{"compound": "monoclinic In2Ga2N3As(010) surface", "space_group": "Cm", "system": "film thickness 3.4 Å", "method": "r2SCAN", "specific surface energy [J m⁻²]": 0.5}
{"compound": "full-Heusler HfNi2Sn(110) surface", "system": "film thickness 8.8 Å", "method": "SevenNet-0 (machine-learned potential)", "specific surface energy [J m⁻²]": 0.9}
{"compound": "TiAg2Cu3Al4", "space_group": "Cm", "system": "(010) surface, 4.1 Å film", "method": "WC", "remark": "doubtful: it includes the strain energy of another functional's geometry", "specific surface energy [J m⁻²]": 1.4}
{"compound": "Mg2PdSn2", "space_group": "I41/amd", "system": "(001) surface, 9.8 Å film", "method": "r2SCAN", "specific surface energy [J m⁻²]": 0.8}
{"compound": "orthorhombic PtAl3(110) surface", "space_group": "Pnma", "system": "film thickness 7.6 Å", "method": "HSE06", "remark": "doubtful: it includes the strain energy of another functional's geometry", "specific surface energy [J m⁻²]": 1.3}
{"compound": "hexagonal Y2Pt3Cu(10-10) surface", "space_group": "P63/mmc", "system": "film thickness 4.7 Å", "method": "PBEsol", "specific surface energy [J m⁻²]": 1.7}
{"compound": "rhombohedral KIrS2(11-20) surface", "space_group": "R3m", "system": "film thickness 9.2 Å", "method": "SevenNet-l3i5 (machine-learned potential)", "specific surface energy [J m⁻²]": 0.6}
{"compound": "orthorhombic Ba3LaO4(010) surface", "space_group": "Pmn21", "system": "film thickness 7.6 Å", "method": "LDA", "remark": "doubtful: it includes the strain energy of another functional's geometry", "specific surface energy [J m⁻²]": 0.4}
{"compound": "orthorhombic SrMg2Rh(001) surface", "space_group": "Cmcm", "system": "film thickness 8.0 Å", "method": "HSE06", "remark": "doubtful: it includes the strain energy of another functional's geometry", "specific surface energy [J m⁻²]": 0.7}
{"compound": "SrAgVTe3", "space_group": "P21/m", "system": "(100) surface, 7.6 Å film", "method": "PBEsol", "specific surface energy [J m⁻²]": 0.5}
{"compound": "monoclinic Sr3Mg2Zn7(100) surface", "space_group": "C2/m", "system": "film thickness 9.3 Å", "method": "PET-OMAD-S (machine-learned potential)", "specific surface energy [J m⁻²]": 0.6}
{"compound": "triclinic copper tungstate(100) surface", "system": "film thickness 4.6 Å", "method": "HSE06", "remark": "not the ground state", "specific surface energy [J m⁻²]": 2.8}
{"compound": "monoclinic Ba4PbAt4(001) surface", "space_group": "C2/m", "system": "film thickness 10.6 Å", "method": "TM", "remark": "doubtful: it includes the strain energy of another functional's geometry", "specific surface energy [J m⁻²]": 0.1}
{"compound": "Sc2In2GaN5", "space_group": "Immm", "system": "(010) surface, 9.1 Å film", "method": "PBEsol", "specific surface energy [J m⁻²]": 1.0}
{"compound": "monoclinic Sr2NbN3(001) surface", "space_group": "C2/c", "system": "film thickness 6.2 Å", "method": "r²SCAN+SOC", "remark": "doubtful: it includes the strain energy of another functional's geometry", "specific surface energy [J m⁻²]": 1.0}
{"compound": "orthorhombic CoSn4(110) surface", "space_group": "Ccce", "system": "film thickness 8.2 Å", "method": "PBEsol", "specific surface energy [J m⁻²]": 0.8}
{"compound": "cubic ScAuZnIn(110) surface", "space_group": "F-43m", "system": "film thickness 4.7 Å", "method": "optB88-vdW", "remark": "doubtful: it includes the strain energy of another functional's geometry", "specific surface energy [J m⁻²]": 0.9}
{"compound": "tetragonal CaCu2Al2(100) surface", "space_group": "I4/mmm", "system": "film thickness 8.3 Å", "method": "SevenNet-0 (machine-learned potential)", "specific surface energy [J m⁻²]": 0.9}
{"compound": "Ta7Nb", "space_group": "I4/mmm", "system": "(100) surface, 7.0 Å film", "method": "vdW-DF2", "remark": "doubtful: it includes the strain energy of another functional's geometry", "specific surface energy [J m⁻²]": 1.9}
{"compound": "tetragonal Mg4Sc5Rh(101) surface", "space_group": "P4/mmm", "system": "film thickness 9.6 Å", "method": "HSE06", "remark": "doubtful: it includes the strain energy of another functional's geometry", "specific surface energy [J m⁻²]": 1.3}
{"compound": "CrV2MoN4", "space_group": "P3m1", "system": "(11-20) surface, 6.8 Å film", "method": "r2SCAN", "specific surface energy [J m⁻²]": 2.9}
{"compound": "orthorhombic ZnVO3(010) surface", "space_group": "Cmcm", "system": "film thickness 10.2 Å", "method": "PBEsol", "specific surface energy [J m⁻²]": 0.8}
{"compound": "tetragonal ordered Cd0.5Zn0.5S(110) surface", "space_group": "I-42d", "system": "film thickness 7.9 Å", "method": "vdW-DF-cx", "remark": "doubtful: it includes the strain energy of another functional's geometry", "specific surface energy [J m⁻²]": 0.6}
{"compound": "hexagonal YNi2Ga(11-20) surface", "space_group": "P63/mmc", "system": "film thickness 10.2 Å", "method": "PBEsol", "specific surface energy [J m⁻²]": 1.7}
{"compound": "tetragonal VMn5Ga4(110) surface", "space_group": "P4/mmm", "system": "film thickness 6.0 Å", "method": "PBEsol", "remark": "doubtful", "specific surface energy [J m⁻²]": 1.9}
{"compound": "tetragonal NpFe2Si2(100) surface", "space_group": "I4/mmm", "system": "film thickness 3.9 Å", "method": "SevenNet-0 (machine-learned potential)", "specific surface energy [J m⁻²]": 1.9}
{"compound": "zinc-blende beryllium oxide(110) surface", "system": "film thickness 10.8 Å", "method": "SevenNet-0 (machine-learned potential)", "specific surface energy [J m⁻²]": 1.3}
{"compound": "Pt2B", "space_group": "Pnnm", "system": "(010) surface, 8.4 Å film", "method": "HSE06", "remark": "doubtful: it includes the strain energy of another functional's geometry", "specific surface energy [J m⁻²]": 2.1}
{"compound": "hexagonal Hf6Sb2As(10-10) surface", "space_group": "P-62m", "system": "film thickness 19.4 Å", "method": "r²SCAN+SOC", "remark": "doubtful: it includes the strain energy of another functional's geometry", "specific surface energy [J m⁻²]": 1.4}
{"compound": "LuNi", "space_group": "Pnma", "system": "(010) surface, 6.0 Å film", "method": "MACE-MPA-0 (machine-learned potential)", "specific surface energy [J m⁻²]": 1.2}
{"compound": "Zr6AlO", "space_group": "R-3", "system": "(11-20) surface, 8.4 Å film", "method": "r2SCAN", "specific surface energy [J m⁻²]": 2.0}
{"compound": "In4PAs2Sb", "space_group": "I-42m", "system": "(100) surface, 15.4 Å film", "method": "HSE06", "remark": "doubtful: it includes the strain energy of another functional's geometry", "specific surface energy [J m⁻²]": 1.0}